Computed values

formula, symmetry, functional, remark, result
CsLaBi2O7, P4/mmm, r²SCAN, doubtful, mean density of states in a window of roughly ±0.4 eV centred on E_F 0.086 states/eV per atom
MnCo, Amm2, r²SCAN, -, mean density of states in a window of roughly ±0.4 eV centred on E_F 0.883 states/eV per atom; largest single-site spin moment (m_max) 2.435 μ_B